DFT results

When PbSb2O6-type SrSb2O6 is calculated with G₀W₀@r²SCAN, before the exciton, the theoretical G0W0 band gap without excitonic effects is 5.68 eV.